Simulation summary

| Formula | Case | Theory | Al-N separation at the saddle point for the dissociating bond [Å] | Absolute value of the transition-state imaginary frequency, frozen slab [cm^-1] | net charge on the adsorbate at the saddle point (Bader partitioning) [e] | ΔE_ZPE‡ for the forward reaction [eV] |
|---|---|---|---|---|---|---|
| reaction Al(N(CH3)2)2(acac)* → Al(N(CH3)2)(acac)* + N(CH3)2* on Al-terminated NiAl(100) | acac: acetylacetonate | rev-vdW-DF2 | 3.31 | 96 | -2.51 | -0.04 |